[scalar-relativistic r2SCAN] neutral Re atom interacting with a neutral Tl atom in vacuum, lowest-energy electronic solution found: energy of the next electron configuration found above the lowest (0.45 Å apart) = 0.70 eV, energy of the next electron configuration found above the lowest (0.6 Å apart) = 0.63 eV, energy of the next electron configuration found above the lowest (0.7 Å apart) = 0.54 eV, energy of the next electron configuration found above the lowest (0.8 Å apart) = 0.34 eV, energy of the next electron configuration found above the lowest (0.9 Å apart) = 0.03 eV, energy of the next electron configuration found above the lowest (1 Å apart) = 0.37 eV